DFT results

Q: What does DFT (r2SCAN) give for Na_i at the Si-terminated core of the Lomer dislocation in SiC (space group F-43m, no. 216) (Burgers vector 1/2⟨110⟩, line along ⟨110⟩, glide plane (001), core structure: 5/7 ring, one defect per 12.3 Å of line) (remark: this method missed its lab check in Si; the crystal between the cell's cores is strongly sheared)?
A: The binding energy to the dislocation (positive if they attract, charge +1) is 5.06 eV.

Q: What does harmonic transition-state theory on rev-vdW-DF2 give for the bond-breaking step that turns adsorbed HCHO into adsorbed CH2 plus oxygen adatom on Al/Ru-terminated RuAl(110) (remark: this method missed its lab check on barriers)?
A: The log10 of the forward rate constant in s⁻¹ (200 °C) is 6.4, the log10 of the forward rate constant in s⁻¹ (300 °C) is 7.6, the log10 of the forward rate constant in s⁻¹ (400 °C) is 8.5, the log10 of the backward rate constant in s⁻¹ (300 °C, per site at unit coverages) is 0.6 and the log10 of the reaction probability per collision from the gas (300 °C) is 0.0.

Task: estimate the rev-vdW-DF2 + harmonic transition-state theory result for diffusion of subsurface B toward the Si-terminated ZrSi2(021) surface (axes c < a < b, 1.6 B atoms/nm², from its most stable site up to 2.58 Å deep to that on the surface) (remark: not checked against measurements; metastable, as a structure with a displaced host atom lies lower; the saddle leads to a state with a displaced host atom).
Answer: log10 of the rate constant in s⁻¹ (200 °C) 8.9, log10 of the rate constant in s⁻¹ (300 °C) 9.6 and log10 of the rate constant in s⁻¹ (400 °C) 10.1

Task: estimate the DD-PBE0 on HSE06 geometries result for Al_{Si}–V_{O} in zircon-type HfSiO4 (charge 0, spin 1/2, about Cs symmetry, nucleus: Hf with 7 O at 2.05 to 2.24 Å, 3.64 Å from the atom with the most spin) (remark: the isotropic part lacks core polarization).
Answer: isotropic ¹⁷⁷Hf hyperfine coupling a 76.7 MHz and axial ¹⁷⁷Hf hyperfine coupling b (A∥ = a + 2b) 9.05 MHz

Task: estimate the ωB97M-V/C-PCM//B3LYP-D4 result for the aqueous-phase Si-H oxidation of Si(OH)3-H by H2O2 with NH3 (3 further explicit waters, etchant at 1 mol/L, its parts already together, multistep oxidation) (remark: this method missed its lab check; the change with temperature is unreliable; probably too high, as this functional overestimates saddles with a long O-O bond).
Answer: log10 of the Eyring rate per bond in s⁻¹ (80 °C, 1 mol/L of preassociated etchant) -1.6

Task: estimate the DFT (r2SCAN) result for an O vacancy with added H and F near the interface of amorphous Al2O3 on amorphous SiO2 (0.6 Å into the amorphous Al2O3 from interface 1) (remark: one site in one model; not checked against measurements).
Answer: passivation reaction energy (negative if exothermic) exchanging atoms with H2 molecules and F2 molecules (Fermi level at mid-gap of amorphous Al2O3) -4.85 eV and passivation reaction energy (negative if exothermic) from HF (Fermi level at mid-gap of amorphous Al2O3) -2.03 eV

Q: What does DD-PBE0 on HSE06 geometries give for C on O's site next to C on O's site in beta-Ga2O3 (space group C2/m) (charge +1, spin 1/2, on the O site with 3 Ga at a mean 1.91 Å and the O site with 3 Ga at a mean 1.91 Å, about Ci symmetry, nucleus: Ga with 5 O at 1.94 to 2.11 Å and 1 C at 2.13 Å, 2.13 Å from the atom with the most spin, mean of 2 alike)?
A: The quadrupole coupling eQVzz/h of ⁶⁹Ga is -7.99 MHz and the net spin on the atom (in its Voronoi cell) is 0.072 electrons.

Q: What does r2SCAN+rVV10 give for the 180° ferroelectric domain wall parallel to (010) in the polar orthorhombic (Pca2_1) phase of HfO2 (with the tetragonal pattern kept and the polar layers shifted by half a cell, strained across the polar axis by +1.5% along a and 0% along b) (remark: not checked against measurements)?
A: The wall energy is 386.1 mJ/m², the barrier for the whole wall to move one step (with oxygen staying in its cation tetrahedron) is 26.0 mJ/m², the change in polarization across the wall (with oxygen staying in its cation tetrahedron) is 102.2 μC/cm² and the expansion across the wall is 10 pm.

Task: estimate the transition-state theory with Eckart tunneling on PBE0-D3(BJ)//ωB97X-D3(BJ) result for the gas-phase oxidative addition NbHCp2 + CH3OH → NbH2(CH3O)Cp2 (remark: the same calculation in ωB97M-V missed its lab check on rates; needs a change of spin, so may be far slower; may be far slower at low pressure).
Answer: log10 of the rate constant in cm³ molecule⁻¹ s⁻¹ (100 °C, singlet path, high-pressure limit) -18.2, log10 of the rate constant in cm³ molecule⁻¹ s⁻¹ (200 °C, singlet path, high-pressure limit) -17.7, log10 of the rate constant in cm³ molecule⁻¹ s⁻¹ (300 °C, singlet path, high-pressure limit) -17.2 and log10 of the rate constant in cm³ molecule⁻¹ s⁻¹ (400 °C, singlet path, high-pressure limit) -16.9

Q: What does TASK give for the Sn_Si defect near the polar-face SiO2/4H-SiC interface (1.2 Å into the amorphous SiO2 from interface 2, the C face, (000-1), of 4H-SiC against SiO2, at a site bonded to 1 C + 3 O) (remark: one site in one model; includes a wider rearrangement of the stack; its depth differs with its charge; the same calculation in HSE06 missed its lab check)?
A: The effective correlation energy U (charge -1) is 0.56 eV.

Q: What does r2SCAN+rVV10 give for Sn2 cluster adsorbed on clean ZrN(100) (lowest form found, unreacted with the surface) (remark: this method missed its lab check)?
A: The binding energy per atom against isolated adatoms (positive if bound) is -0.16 eV, the energy to detach one atom as an isolated adatom is -0.32 eV and the binding energy per atom against free atoms (positive if bound) is 3.73 eV.

Task: estimate the rev-vdW-DF2 result for Ag in place of one Mo atom 2.4 Å below the Si-terminated hexagonal MoSi2(10-11) surface (remark: metastable, as a structure with a displaced host atom lies lower).
Answer: height of Ag above the clean surface's top atoms -2.38 Å, displacement of Ag from the lattice site 0.13 Å, distance from Ag to the nearest Si 2.60 Å, distance from Ag to the nearest Mo 3.05 Å, Bader charge of Ag -0.30 e and largest displacement of a host atom 0.42 Å